- Ba2MgAu3Al4 (space group P-4m2, no. 115): r2SCAN plasma energy 3.97 eV, rms band velocity at the Fermi level 4.98 ×10⁵ m/s, product of resistivity and mean free path 16.3 ×10⁻¹⁶ Ω m², lowest Drude plasma frequency 2.90 eV, highest plasma frequency ωp in any direction 4.41 eV, product of resistivity and electron mean free path along the most favourable axis 12.9 ×10⁻¹⁶ Ω m²
- Ce6AmO12 (space group R-3, no. 148): r²SCAN+U plasma energy 0.37 eV, rms band velocity at the Fermi level 0.25 ×10⁵ m/s, product of resistivity and mean free path 97.3 ×10⁻¹⁶ Ω m², lowest Drude plasma frequency 0.30 eV, highest plasma frequency ωp in any direction 0.40 eV, product of resistivity and electron mean free path along the most favourable axis 85.6 ×10⁻¹⁶ Ω m²